Computed values

Compound	Symmetry	System	Functional	Result	measured
MnFeF6	P2/c	-	r2SCAN+U	net spin moment 0.0 μ_B/atom	-
brucite-type Fe(OH)₂	-	-	DFT (r2SCAN)	crystallographic density D_x 3.60 g/cm^3; ΔE vs. competing phases 86 meV per atom; cohesive energy 4.12 eV/atom	density = 3.4 g/cm³ (given as specific gravity), cohesive energy = 1918.9 kJ/mol (298.15 K, atomisation enthalpy at 298 K)
Sr₄SiI₃Br	C2/m	-	DFT (r2SCAN)	formation energy from the elements -1.6 eV/atom	-
Mg₂OsH₆	Fm-3m	-	derived from r2SCAN and from the RPA on formation and cohesion (on PBE's orbitals)	shift in formation energy E_f due to the RPA correction 0.07 eV/atom	-
Tl₂Bi₂S	P-3m1	-	r2SCAN+rVV10	mean atomic volume 34 A^3/atom	-
Be4WN4	R3m	-	DFT (PBE)	theoretical smallest direct gap 1.72 eV	-
Li₂SnS₃	C2/m	-	DFT (r2SCAN)	net spin moment 0.0 μ_B/atom	-
wolframite-type ScTaO₄	-	-	DFT (r2SCAN)	crystallographic density D_x 6.89 g/cm^3; ΔE vs. competing phases -72 meV per atom	-
monoclinic double perovskite Sr₂MnTeO₆	-	-	DFT (r2SCAN)	theoretical E_g 1.1 eV	-
SiC	R3m	-	DFT (PBE)	theoretical E_g 0.3 eV	SiC (3C): band gap = 2.3 eV (indirect; same value listed for 0 K and room temperature)
Ag₂ZnCl₄	I-42m	-	HSEsol	theoretical E_g 3.8 eV	-
Tl₆ThI₁₀	P-1	-	r2SCAN+rVV10	formation energy from the elements -0.9 eV/atom	-
ScH₂(BH₄)	Pban	-	r2SCAN+D4, harmonic	min ω_opt(Γ) (r2SCAN, < 0 if imaginary) 132 cm^-1; r2SCAN maximum zone-center phonon frequency without the nonanalytic correction 2452 cm^-1; lowest r2SCAN phonon frequency at zone-boundary points q = G/2 (negative if imaginary) 75 cm^-1; wavenumber of the largest imaginary mode at the r²SCAN level (written as negative, 0 if absent) 0 cm^-1; maximum phonon energy ħω_max (r²SCAN) 2473 cm^-1; mode-averaged phonon frequency ω_avg from the r2SCAN meta-GGA 1030 cm^-1	-
CsRbBr2	Fm-3m	-	r2SCAN+rVV10	theoretical smallest direct gap 5.11 eV	-
SeO₂	Pbcm	-	r2SCAN+rVV10	net spin moment 0.0 μ_B/atom	-
Ti2Cu2Sn	P4/mbm	-	DFT (r2SCAN)	mean atomic volume 16 A^3/atom	-
Na₄Mn₃O₈	F222	-	r2SCAN+U	formation energy from the elements -1.8 eV/atom	-
half-Heusler TaFeSb	-	-	DFT (r2SCAN)	mean atomic volume 17 A^3/atom	-
CoTeO₃	Pnma	-	r2SCAN+U+rVV10	mean atomic volume 12 A^3/atom	-
Co₂TiIn	Fm-3m	pair: In Ti	PET-OMATPES, in a cluster expansion on structures that the potential relaxed and DFT didn't	disordering temperature T_dis (MLIP-CE) 2211 K; onset temperature of the fully disordered phase (ML-potential cluster expansion) 2412 K; proportion of antisites at 1000 K predicted by a cluster expansion of machine learning interatomic potential energies 0.4 %; cluster-expansion ordering energy based on a machine-learned interatomic potential 60 meV per atom	-
LuCu3Se3	R-3	-	DFT (r2SCAN)	net spin moment 0.0 μ_B/atom	-
cubic ReO₃	-	-	DFT (r2SCAN)	crystallographic density D_x 7.40 g/cm^3; ΔE vs. competing phases -124 meV per atom; cohesive energy 5.78 eV/atom; density of states at the Fermi energy 0.21 per eV per atom	density = 7.43 g/cm³
rock salt YSb	-	-	hybrid DFT (HSE06)	theoretical E_g 0.0 eV	-
cubic perovskite CsPbI₃	-	-	r2SCAN+rVV10	lowest optical phonon frequency at Γ 12 cm^-1; max. Gamma-point phonon frequency (incl. LO/TO splitting) 133 cm^-1	-